ωB97X-D3(BJ) gives gaseous InMe2(NH2) (name: amidodimethylindium) an In(center)–C(ligand) distance of 2.143 angstrom, a distance between In and N of 2.019 angstrom, a θ_C-In-C of 130 deg and a carbon–indium–nitrogen angle of 115 deg. ωB97X-D3(BJ) gives InCl<sub>3</sub> + Al(CH<sub>3</sub>)<sub>3</sub> → In(CH<sub>3</sub>)Cl<sub>2</sub> + Al(CH<sub>3</sub>)<sub>2</sub>Cl (gas-phase ligand exchange) a r_In–C (new bond in product 1) of 2.11 angstrom, an In-C Mayer BO (bond formed, product 1) of 1.08, an In Hirshfeld charge (first product) of 0.64 e, a newly formed Al–Cl bond distance in product 2 of 2.11 angstrom, a Mayer bond order of the new Al-Cl bond in the second product of 1.14 and a q<sub>Hirshfeld</sub>(Al) in product 2 of 0.58 e. ωB97X-D3(BJ) gives an intermediate in the gas-phase ligand metathesis In(CH<sub>3</sub>)<sub>3</sub> + AlI<sub>3</sub> → In(CH<sub>3</sub>)<sub>2</sub>I + Al(CH<sub>3</sub>)I<sub>2</sub> (2S+1 = 1, bonds present: old and new, off-path structure) an In–C distance (bond broken in the reaction) of 2.59 angstrom, a MBO(In–C) for the bond broken during the reaction of 0.28, an Al–I distance (bond broken in the reaction) of 2.62 angstrom, a MBO(Al–I) for the bond broken during the reaction of 0.71, a d(In–I) for the bond formed by the reaction of 2.80 angstrom and a MBO(In–I) for the bond formed during the reaction of 0.56. ωB97X-D3(BJ) predicts that the transition state of the gas-phase protolysis In(CH3)3 + HI → In(CH3)2I + CH4 (singlet path) has a bond-breaking In···C distance of 2.27 angstrom, an order of the breaking indium-carbon bond from Mayer analysis of 0.76, a bond-breaking H···I distance of 1.75 angstrom, an order of the breaking hydrogen-iodine bond from Mayer analysis of 0.68, an incipient In–I bond distance of 3.06 angstrom and an In–I Mayer bond order (forming bond) of 0.33. PBE0-D3(BJ) predicts that gaseous InMe2(OCH2CF3) has an In-C bond distance, center to ligand of 2.138 angstrom, an In-O bond distance, center to ligand of 2.038 angstrom, an IAO partial charge of the central In atom of 1.12 e and a net atomic charge of the central indium atom by Bader partitioning of 1.40 e. ωB97X-D3(BJ) predicts that gaseous In(CH2SiMe3)Cl2 (name: dichloro(trimethylsilylmethyl)indium) has an In(center)–C(ligand) distance of 2.105 angstrom, an In(center)–Cl(ligand) distance of 2.316 angstrom, a smallest angle subtended at indium by its carbon and chlorine neighbours of 124 deg, a largest ∠C–In–Cl of 125 deg and a θ_Cl-In-Cl of 111 deg. ωB97X-D3(BJ) predicts that the protolytic elimination of CH<sub>4</sub> from In(CH<sub>3</sub>)<sub>3</sub> + CH<sub>3</sub>OH to form In(CH<sub>3</sub>O)(CH<sub>3</sub>)<sub>2</sub> in the gas phase has a length of the reacting In–C bond in the first reactant of 2.15 angstrom, a MBO(In–C) for the reacting bond in the first reactant of 1.03, a Hirshfeld atomic charge on indium in reactant 1 of 0.60 e, an internuclear distance of the reacting H–O bond in the second reactant of 0.96 angstrom and a second-reactant Mayer bond order for the H–O bond that undergoes reaction of 0.98. PBE0-D3(BJ) gives gaseous InMe3(SMe2) an In-C bond distance, center to ligand of 2.178 angstrom, an In-S bond distance, center to ligand of 2.789 angstrom, an IAO partial charge of the central In atom of 0.85 e and a net atomic charge of the central indium atom by Bader partitioning of 1.24 e. ωB97X-D3(BJ) gives gaseous InMe2(Me-amd)⁺ (doublet, cation of: (N,N'-dimethylacetamidinato)dimethylindium) an In(center)–C(ligand) distance of 2.108 angstrom, an In(center)–N(ligand) distance of 2.383 angstrom, a θ_C-In-C of 150 deg, a carbon–indium–nitrogen angle of 103 deg and a θ_N-In-N of 55 deg. ωB97X-D3(BJ) gives the gas-phase insertion In(CH3)3 + SiH2 → In(SiH2CH3)(CH3)2 an In···C distance for the cleaved bond in the product of 3.72 angstrom, a BO_Mayer(In–C) of the broken bond in the product of 0.00, a newly formed In–Si bond distance in the product of 2.55 angstrom, a BO_Mayer(In–Si) of the new bond in the product of 0.91, a newly formed Si–C bond distance in the product of 1.88 angstrom and a BO_Mayer(Si–C) of the new bond in the product of 1.10. ωB97X-D3(BJ) gives the protolytic elimination of CH<sub>4</sub> from In(CH<sub>3</sub>)<sub>3</sub> + HCOOH to form In(HCOO)(CH<sub>3</sub>)<sub>2</sub> in the gas phase a length of the reacting In–C bond in the first reactant of 2.15 angstrom, a MBO(In–C) for the reacting bond in the first reactant of 1.03, a Hirshfeld atomic charge on indium in reactant 1 of 0.60 e, an internuclear distance of the reacting H–O bond in the second reactant of 0.97 angstrom and a second-reactant Mayer bond order for the H–O bond that undergoes reaction of 0.95. ωB97X-D3(BJ) gives gaseous InMe(OSiH3) (name: methyl(siloxo)indium) a distance between In and C of 2.194 angstrom, a distance between In and O of 2.011 angstrom and a carbon–indium–oxygen angle of 110 deg. ωB97X-D3(BJ) predicts that gaseous InMe2(NH3)⁺ (singlet, cation of: amminedimethylindium) has an In(center)–C(ligand) distance of 2.094 angstrom, a distance between In and N of 2.356 angstrom, a θ_C-In-C of 160 deg and a carbon–indium–nitrogen angle of 100 deg. PBE0-D3(BJ) gives gaseous InMe2(OAc) an In-C bond distance, center to ligand of 2.135 angstrom, an In-O bond distance, center to ligand of 2.242 angstrom, an IAO partial charge of the central In atom of 1.13 e and a net atomic charge of the central indium atom by Bader partitioning of 1.43 e. ωB97X-D3(BJ) predicts that gaseous InMe(SH) (name: methyl(sulfanyl)indium) has a distance between In and C of 2.180 angstrom, a distance between In and S of 2.410 angstrom and a carbon–indium–sulfur angle of 115 deg. PBE0-D3(BJ) predicts that gaseous InMe2(GeH3) has an In-C bond distance, center to ligand of 2.161 angstrom, an In-Ge bond distance, center to ligand of 2.611 angstrom, an IAO partial charge of the central In atom of 0.82 e and a net atomic charge of the central indium atom by Bader partitioning of 1.03 e. ωB97X-D3(BJ) gives gaseous InMe2Br (name: bromodimethylindium) an In(center)–C(ligand) distance of 2.128 angstrom, a distance between In and Br of 2.491 angstrom, a bromine–indium–carbon angle of 111 deg and a θ_C-In-C of 138 deg. ωB97X-D3(BJ) gives gaseous InEt2(hmds)⁺ (doublet, cation of: (bis(trimethylsilyl)amido)diethylindium (INCA-1)) an In(center)–C(ligand) distance of 2.121 angstrom, a distance between In and N of 2.220 angstrom, a θ_C-In-C of 148 deg and a carbon–indium–nitrogen angle of 106 deg. ωB97X-D3(BJ) gives gaseous InEt(hmds)⁺ (singlet, cation of: (bis(trimethylsilyl)amido)(ethyl)indium) an In(center)–C(ligand) distance of 2.088 angstrom, a distance between In and N of 1.940 angstrom and a carbon–indium–nitrogen angle of 179 deg. ωB97X-D3(BJ) gives gaseous InMe⁺ (doublet, cation of: methylindium) a distance between In and C of 2.344 angstrom. ωB97X-D3(BJ) predicts that the transition state of the gas-phase protolysis InCp + HCOOH → In(HCOO) + CpH (on the S = 0 spin surface) has a bond-breaking In···C distance of 2.86 angstrom, an order of the breaking indium-carbon bond from Mayer analysis of 0.64, a bond-breaking H···O distance of 1.26 angstrom, an order of the breaking hydrogen-oxygen bond from Mayer analysis of 0.43, an incipient In–O bond distance of 2.41 angstrom and an In–O Mayer bond order (forming bond) of 0.30. ωB97X-D3(BJ) predicts that gaseous InMe(OMe)2⁻ (doublet, anion of: dimethoxo(methyl)indium) has an In(center)–C(ligand) distance of 2.201 angstrom, an In(center)–O(ligand) distance of 2.089 angstrom, a carbon–indium–oxygen angle of 106 deg and a θ_O-In-O of 103 deg. ωB97X-D3(BJ) gives an intermediate in the gas-phase ligand metathesis In(CH<sub>3</sub>)<sub>3</sub> + BH<sub>3</sub> → InH(CH<sub>3</sub>)<sub>2</sub> + BH<sub>2</sub>CH<sub>3</sub> (on the singlet surface, new bonds made with the old ones still present) an In–C distance (bond broken in the reaction) of 2.53 angstrom, a MBO(In–C) for the bond broken during the reaction of 0.24, a B–H distance (bond broken in the reaction) of 1.31 angstrom, a MBO(B–H) for the bond broken during the reaction of 0.59, a d(In–H) for the bond formed by the reaction of 1.91 angstrom and a MBO(In–H) for the bond formed during the reaction of 0.36. ωB97X-D3(BJ) predicts that gaseous InMe3(NCMe)⁻ (doublet, anion of: (acetonitrile)trimethylindium) has an In(center)–C(ligand) distance of 2.200 angstrom, a distance between In and N of 2.199 angstrom, a smallest ∠(C–In–C) of 114 deg, a θ<sub>max</sub>(C–In–C) of 115 deg, a smallest angle subtended at indium by its carbon and nitrogen neighbours of 104 deg and a largest ∠C–In–N of 105 deg. PBE0-D3(BJ) gives gaseous InMe3(NH2Me) an In-C bond distance, center to ligand of 2.180 angstrom, an In-N bond distance, center to ligand of 2.411 angstrom, an IAO partial charge of the central In atom of 0.92 e and a net atomic charge of the central indium atom by Bader partitioning of 1.28 e. ωB97X-D3(BJ) gives the reactant-side complex (gas-phase ligand exchange, In(CH<sub>3</sub>)<sub>3</sub> + SiH<sub>3</sub>N(CH<sub>3</sub>)<sub>2</sub> → In(N(CH<sub>3</sub>)<sub>2</sub>)(CH<sub>3</sub>)<sub>2</sub> + SiH<sub>3</sub>CH<sub>3</sub>) (spin singlet) an In–C distance (bond broken in the reaction) of 2.17 angstrom, a MBO(In–C) for the bond broken during the reaction of 1.04, a Si–N distance (bond broken in the reaction) of 1.76 angstrom, a MBO(Si–N) for the bond broken during the reaction of 0.94, a d(In–N) for the bond formed by the reaction of 2.42 angstrom and a MBO(In–N) for the bond formed during the reaction of 0.19. ωB97X-D3(BJ) gives gaseous InMe(acac)⁻ (singlet, anion of: (acetylacetonato)(methyl)indium) an In(center)–C(ligand) distance of 2.275 angstrom, a minimum In–O distance between central atom and ligand of 2.463 angstrom, a longest centre–ligand distance r<sub>max</sub>(In–O) of 2.468 angstrom, a carbon–indium–oxygen angle of 87 deg and a θ_O-In-O of 74 deg. ωB97X-D3(BJ) predicts that gaseous InMe2(PH3) (name: dimethyl(phosphine)indium) has an In(center)–C(ligand) distance of 2.183 angstrom, a distance between In and P of 2.783 angstrom, a θ_C-In-C of 120 deg and a carbon–indium–phosphorus angle of 96 deg. ωB97X-D3(BJ) gives gaseous InMe(OiPr) (name: isopropoxo(methyl)indium) an In(center)–C(ligand) distance of 2.185 angstrom, a distance between In and O of 2.012 angstrom and a carbon–indium–oxygen angle of 109 deg. ωB97X-D3(BJ) predicts that gaseous InMe(AsH3) (name: (arsine)(methyl)indium) has a distance between In and C of 2.252 angstrom, a distance between In and As of 3.270 angstrom and an arsenic–indium–carbon angle of 72 deg. ωB97X-D3(BJ) gives gaseous InMe2(SiH3) (name: dimethyl(silyl)indium) an In(center)–C(ligand) distance of 2.152 angstrom, a distance between In and Si of 2.549 angstrom, a θ_C-In-C of 117 deg, a smallest angle subtended at indium by its carbon and silicon neighbours of 120 deg and a largest ∠C–In–Si of 123 deg. ωB97X-D3(BJ) gives gaseous InMe(OMe)2⁺ (doublet, cation of: dimethoxo(methyl)indium) an In(center)–C(ligand) distance of 2.080 angstrom, a minimum In–O distance between central atom and ligand of 1.916 angstrom, a longest centre–ligand distance r<sub>max</sub>(In–O) of 2.291 angstrom, a smallest angle subtended at indium by its carbon and oxygen neighbours of 105 deg, a largest ∠C–In–O of 167 deg and a θ_O-In-O of 88 deg.